Calculations on the junction between β-Al₀.₅In₀.₂₅Ga₁.₂₅O₃ and β-(Al₀.₇₅Ga₀.₂₅)₂O₃ on a (010) β-AlGaO₃ substrate with a dielectric-dependent hybrid+SOC (remark: this method failed a lab check: barrier for holes) yield a VBM of β-Al0.5In0.25Ga1.25O3 relative to β-(Al0.75Ga0.25)2O3 of 0.290 eV.
Calculations on the junction between LaGaO₃ and NaSbO₃ on a (001) LaAl₀.₅Ga₀.₅O₃ substrate with a dielectric-dependent hybrid+SOC yield a VBM of LaGaO₃ relative to NaSbO₃ of 0.742 eV, a calculated E_g(LaGaO₃) of 6.04 eV and a calculated E_g(NaSbO₃) of 3.76 eV.
Calculations on the junction between SrZrO₃ and SrHfO₃ on a (001) SrHfO₃ substrate with a dielectric-dependent hybrid+SOC yield a VBM of SrZrO₃ relative to SrHfO₃ of -0.0159 eV, a calculated E_g(SrZrO₃) of 5.92 eV and a calculated E_g(SrHfO₃) of 6.44 eV.
With a dielectric-dependent hybrid+SOC, we obtain for the junction between BiScO₃ and CaSnO₃ on a (001) Sr₀.₅Pb₀.₅TiO₃ substrate a VBM of BiScO₃ relative to CaSnO₃ of 1.70 eV, a calculated E_g(BiScO₃) of 3.62 eV and a calculated E_g(CaSnO₃) of 5.13 eV.
With a dielectric-dependent hybrid+SOC, we obtain for the junction between BaTiO₃ and KTaO₃ on a (001) Y₀.₅Bi₀.₅ScO₃ substrate a VBM of BaTiO₃ relative to KTaO₃ of 0.424 eV, a calculated E_g(BaTiO₃) of 3.20 eV and a calculated E_g(KTaO₃) of 3.78 eV.
With a dielectric-dependent hybrid+SOC, we obtain for the junction between NaSbO₃ and Na₀.₅Ag₀.₅NbO₃ on a (001) SrTiO₃ substrate a VBM of NaSbO₃ relative to Na₀.₅Ag₀.₅NbO₃ of -1.44 eV, a calculated E_g(NaSbO₃) of 3.31 eV and a calculated E_g(Na₀.₅Ag₀.₅NbO₃) of 2.49 eV.
With HSE06+SOC, we obtain for the junction between InAlP (43.75% In) and MgS on a (110) Ge substrate a VBM of In₀.₄₃₇₅Al₀.₅₆₂₅P relative to MgS of 1.95 eV, a calculated E_g(In₀.₄₃₇₅Al₀.₅₆₂₅P) of 2.20 eV and a calculated E_g(MgS) of 4.53 eV.
With a dielectric-dependent hybrid+SOC, we obtain for the junction between YLuO₃ and KTaO₃ on a (001) YLuO₃ substrate a VBM of YLuO₃ relative to KTaO₃ of 0.250 eV, a calculated E_g(YLuO₃) of 6.36 eV and a calculated E_g(KTaO₃) of 3.61 eV.
Calculations on the junction between In₀.₃₇₅Al₀.₆₂₅P₀.₉₃₇₅Sb₀.₀₆₂₅ and ZnSeTe (62.5% Te) on a (110) In₀.₃₁₂₅Ga₀.₆₈₇₅As substrate with HSE06+SOC yield a VBM of In₀.₃₇₅Al₀.₆₂₅P₀.₉₃₇₅Sb₀.₀₆₂₅ relative to ZnSe₀.₃₇₅Te₀.₆₂₅ of -0.256 eV, a calculated E_g(In₀.₃₇₅Al₀.₆₂₅P₀.₉₃₇₅Sb₀.₀₆₂₅) of 1.83 eV and a calculated E_g(ZnSe₀.₃₇₅Te₀.₆₂₅) of 1.84 eV.
Calculations on the junction between NaSbO₃ and PbGeO₃ on a (001) NaSbO₃ substrate with a dielectric-dependent hybrid+SOC yield a VBM of NaSbO₃ relative to PbGeO₃ of -1.77 eV, a calculated E_g(NaSbO₃) of 3.82 eV and a calculated E_g(PbGeO₃) of 0.827 eV.
Calculations on the junction between β-(Al₀.₁₂₅Ga₀.₈₇₅)₂O₃ and β-AlGaO₃ on a (001) β-Ga₂O₃ substrate with a dielectric-dependent hybrid+SOC (remark: this method failed a lab check: barrier for holes) yield a VBM of β-(Al0.125Ga0.875)2O3 relative to β-AlGaO3 of 0.0929 eV.
With a dielectric-dependent hybrid+SOC, we obtain for the junction between β-(In₀.₁₂₅Ga₀.₈₇₅)₂O₃ and β-AlGaO₃ on a (001) β-Al₀.₂₅Ga₁.₇₅O₃ substrate (remark: this method failed a lab check: barrier for holes) a VBM of β-(In0.125Ga0.875)2O3 relative to β-AlGaO3 of 0.0900 eV.